Computed values

| formula | system | method | remark | ΔE = E<sub>final</sub> − E<sub>initial</sub> [eV] |
|---|---|---|---|---|
| trivalent Ge center back-bonded to two Ge atoms and one O atom near the Ge(001)/HfO<sub>2</sub> interface | 0.4 Å into the Ge from interface 2, the lower (001) face of Ge against HfO2, total charge 0, reaction: Ge-H → bare Ge + H in a nearby bond | HISS | one path at one site in one model; not checked against measurements | 1.42 |